Calculated properties

Ir7Co (space group Fm-3m), Pd substituting for Co, 1 in 4 / PBEsol / electronic DOS in a window of about ±0.4 eV centered on the Fermi energy 1.118 states/eV per atom / spin polarization near EF 8.48 % / maximum local spin moment 1.306 Bohr magnetons